Simulation summary

| Formula | System | Functional | Remark | Initial-state ΔBE(O 1s) vs. the O mean in the defect-free film [eV] | ΔE$_B$(O 1s, initial state) with respect to the same site in the defect-free cell [eV] |
|---|---|---|---|---|---|
| non-crystalline Ga-Zn oxide of metal composition Ga:Zn = 5:1 | O atom (bonded to 3 Ga; 2.90 Å from the defect) at interstitial H (charge -1; as a hydroxyl; nearest metals Zn at 2.3 Å, Ga at 2.3 Å, Ga at 2.4 Å, Ga at 2.7 Å and Ga at 3.0 Å) | r2SCAN meta-GGA | not checked against measurements; a learned potential made the glass; metals trap two of the electrons; includes a lasting rearrangement of the glass; without the cell's charged background, about 0.2 eV higher per unit of positive charge; with the core hole its sign may differ | 0.57 | -0.09 |
| non-crystalline In-Ga oxide of metal composition In:Ga = 1:1 | O atom (bonded to 2 In and 1 Ga; 2.49 Å from the defect) at an O vacancy with one H 3.0 Å away (charge +1; as H on metal; the missing O was bonded to 2 In and 2 Ga; the metals nearest to the vacant site are In at 2.2 Å, Ga at 2.4 Å, Ga at 2.4 Å, In at 2.8 Å and Ga at 3.4 Å) | r2SCAN meta-GGA | not checked against measurements; a learned potential made the glass; without the cell's charged background, about 0.2 eV higher per unit of positive charge; with the core hole its sign may differ | 0.28 | 0.13 |